Task: estimate the rev-vdW-DF2//r2SCAN+rVV10 result for O3 adsorbed on α-cristobalite SiO2(101) with 4.9 Cl per nm² (coverage 0.61 per nm², reacted: O3Cl (with Cl from the surface, on Si)) (remark: not checked against measurements; other products may be lower).
Answer: reactive adsorption energy from the gas (negative if exothermic) -0.44 eV

Task: estimate the rev-vdW-DF2//r2SCAN+rVV10 result for HBr adsorbed on GaN(10-10), with one OH on each top Ga and one H on each top N (coverage 1.01 per nm², reacted: split into Br (unbound) and H (on O), 1 Br-H bond opened) (remark: not checked against measurements; other products may be lower).
Answer: reactive adsorption energy from the gas (negative if exothermic) -0.96 eV

Q: What does r2SCAN+rVV10 give for HBr adsorbed on the bare (111) surface of Ge in a (2×2) adatom plus rest-atom reconstruction (coverage 0.60 per nm², reacted: split into Br (on Ge) and H (on Ge), 1 Br-H bond opened) (remark: this method missed its lab check; other products may be lower)?
A: The reactive adsorption energy from the gas (negative if exothermic) is -1.86 eV.